Simulation summary

vdW-DF3-opt2 predicts that Sr at the La position (site 1 of 3) in Y3La5S8 (R-3m) (substituted fraction x = 1/10) has a computed HOMO-LUMO gap of 0.000 eV.